GGA-PBEsol gives a (001)-oriented film of Ag₂Au₃ (about 7 Å thick ({110} on the underlying cubic axes)) an E_vac − EF of 4.26 eV.
GGA-PBEsol predicts that Sn₃Ag₅PdCo₃ (P3m1) has a density of electronic states g(E) within roughly 0.4 eV on either side of the Fermi level of 0.740 states/eV per atom, a spin polarization around the Fermi energy of -50.94 % and a highest spin magnetic moment among all atomic sites of 1.667 Bohr magnetons.
MACE-MPA-0 (machine-learned potential) gives Ti₂N₂O (Cmc2₁) (remark: without LO-TO splitting) a highest Γ-point phonon frequency of 743 cm⁻¹.
AM05 predicts that the (110) facet of ZrNF (F4̄3m) (9.1 Å film) has an E_surf of 1.02 J m⁻².
LDA gives the (010) facet of IrSbTe (Pca2₁) (12.8 Å film) an ionization energy of 5.17 eV.
GGA-PBEsol predicts that the (110) surface of L10 NiCu (P4/mmm) (7.0 Å film) has an E_surf of 2.24 J m⁻².
GGA-PBE gives PbSnSi₄Ge₆ (C222) a ΔHf of 0.12 eV/atom.
LDA predicts that neutral Li in an interstitial position (Liᵢ) in PbGe₇ (Pmm2) (32-atom cell) has a density of electronic states g(E) within roughly 0.4 eV on either side of the Fermi level of 0.133 states/eV per atom.
GGA-PBE gives BiNbLi₂O₆ (R3̄) (remark: doubtful: it includes the strain energy of another functional's geometry) a ΔHf of -1.81 eV/atom.
LDA gives a C-for-N substitution (CN) (site 2 of 4) in GeSi₂N₄ (P2₁/m) (1 in 16) a lattice parameter a of 7.745 Å, a cell parameter along the b axis of 2.969 Å, a lattice parameter c of 7.766 Å, a ⟨d⟩ from the doped site to its 3 NNs of 1.804 Å and a relative change in volume per atom of 1.318 %.
r²SCAN predicts that a neutral In interstitial (Inᵢ) in InAgS₂ (Fdd2) (under -1% of biaxial strain in the (110) plane, 32-atom cell, from the pure elements) (remark: doubtful: it includes the strain energy of another functional's geometry) has an energy of formation of 2.71 eV.
GGA-PBE predicts that Ga substituting for Si (site 7 of 8) in SiGe (P21) (1 in 16) has a substitution energy E_sub of 0.27 eV.
GGA-PBEsol gives the (11-20) surface of hexagonal-diamond Ge (P63/mmc) (4.0 Å film, hydrogen-capped) an ionization energy of 5.40 eV.
GGA-PBEsol gives the (110) facet of AgLiTe (F4̄3m) (9.2 Å film) a computed direct band gap of 1.163 eV.
GGA-PBE gives the (11-20) surface of Ga2NAs (R3m) (3.6 Å film) an electron affinity χ of 3.75 eV.
SevenNet-l3i5 (machine-learned potential) predicts that a neutral C vacancy defect (VC) in AlWZrC (P6̄m2) (32-atom cell, from the pure elements) has an energy of formation of 1.31 eV.